Computed values

Compound & System & Functional & Remark & Thermochemical threshold energy at 0 K [eV] \\
\hline
dissociative ionization of gas-phase GaHBr$_{2}$ by electron impact to give GaHBr⁺ + Br + 2e⁻ & - & CCSD(T)//ωB97X-D3(BJ) & not checked against measurements & 11.12 \\
gas-phase electron-impact dissociative ionization In(NCO) + e⁻ → In⁺ + NCO + 2e⁻ & - & CCSD(T)//ωB97X-D3(BJ) & not checked against measurements & 9.95 \\
gas-phase dissociative ionization e⁻ + IrCp(CO) → IrCp⁺ + CO + 2 e⁻ & - & r2SCAN-D4//ωB97X-D3(BJ) & not checked against measurements; a ground state's spin is unsure & 9.91 \\
electron attachment to an isolated SnH$_{2}$(NH$_{2}$)$_{2}$ molecule with dissociation into neutral SnH$_{2}$(NH$_{2}$) and the NH$_{2}$⁻ anion & - & PBE0-D3(BJ)//ωB97X-D3(BJ) & not checked against measurements & 2.45 \\
reaction In(NH$_{2}$)(g) + e⁻ → In(g) + NH$_{2}$⁺(g) + 2e⁻ & - & CCSD(T)//ωB97X-D3(BJ) & not checked against measurements & 14.18 \\
electron ionization of gaseous MnCl(CO)$_{4}$ with neutral loss of MnCl(CO)$_{3}$ to leave CO⁺ and 2 free electrons & - & B2GP-PLYP-D3(BJ)//ωB97X-D3(BJ) & not checked against measurements & 15.20 \\
gas-phase dissociative electron attachment e⁻ + InMe(NMe2) → In(NMe2) + CH3⁻ & - & r2SCAN-D4//ωB97X-D3(BJ) & not checked against measurements & 0.88 \\
the gas-phase dissociative electron attachment e⁻ + MgH(NHMe) → Mg(NHMe) + H⁻ & - & ωB97M-V//ωB97X-D3(BJ) & not checked against measurements & 2.33 \\
the gas-phase dissociative electron attachment e⁻ + AlF(OH)2 → AlF(OH) + OH⁻ & - & B2GP-PLYP-D3(BJ)//ωB97X-D3(BJ) & not checked against measurements & 3.72 \\
gas-phase dissociative electron attachment e⁻ + Hf(NEtMe)4 → Hf(NEtMe)3 + NEtMe⁻ & - & ωB97M-V//ωB97X-D3(BJ) & not checked against measurements & 3.60 \\
gas-phase dissociative ionization e⁻ + HfCpMe3 → HfCpMe2⁺ + CH3 + 2 e⁻ & - & PBE0-D3(BJ)//ωB97X-D3(BJ) & not checked against measurements & 9.17 \\
the gas-phase ion-pair formation e⁻ + SnF4(C2H4) → SnF4⁻ + C2H4⁺ + e⁻ & - & ωB97M-V//ωB97X-D3(BJ) & not checked against measurements & 8.12 \\
gas-phase dissociative electron attachment e⁻ + SiCl3(dmae) → SiCl3⁻ + dmae & dmae: 2-dimethylaminoethoxo & r2SCAN-D4//ωB97X-D3(BJ) & not checked against measurements & 1.82 \\
gas-phase dissociative electron attachment e⁻ + SiMe(vinyl) → SiMe⁻ + C2H3 & - & PBE0-D3(BJ)//ωB97X-D3(BJ) & not checked against measurements & 2.63 \\
the gas-phase dissociative electron attachment e⁻ + EtCHO → CH2CHO⁻ + CH3 & parent molecule: propanal & ωB97M-V//ωB97X-D3(BJ) & not checked against measurements & 1.77 \\
the gas-phase dissociative ionization e⁻ + TiClBr3 → TiBr3⁺ + Cl + 2 e⁻ & - & PBE0-D3(BJ)//ωB97X-D3(BJ) & not checked against measurements & 12.49 \\